First-principles data

| compound | case | functional | remark | kinetic energy left in the outward centre-of-mass motion of HF once free of the surface, estimated for a recoil of 1.511 eV [eV] |
|---|---|---|---|---|
| β-Si₃N₄(0001) with surface densities of 6.0 nm⁻² NH₂ and 6.0 nm⁻² NH, further modified by 1.3 nm⁻² of added HF | recoil ejection of HF from the surface, non-covalently held HF, kicked as one body along the outward surface normal, F depth 0.94 Å from the topmost atom, 1.50 nm² cell, 0 K | r2SCAN molecular dynamics | not checked against measurements; may be off, as the trajectory didn't conserve energy well | 0.15 |